DFT results

| formula | case | functional | remark | isotropic ¹⁰⁷Ag hyperfine coupling a [MHz] | axial ¹⁰⁷Ag hyperfine coupling b (A∥ = a + 2b) [MHz] |
|---|---|---|---|---|---|
| ZnO | interstitial lithium complexed with a silver-for-zinc substitution (Li_i–Ag_Zn), charge +1, spin 1/2, about Cs symmetry, nucleus: Ag with 4 O at 2.03 to 2.38 Å and 1 Li at 2.60 Å, part of the defect and with the most spin | HSE | transition-metal guests' couplings missed their lab check; the orbital term is left out, and may be large | -65.3 | -28.3 |